{"formula": "CrB-type tantalum monoboride", "case": "geometry optimized at the r²SCAN level, axis convention c < a < b", "xc": "PBEsol", "mean Fermi velocity [×10⁵ m/s]": 7.48}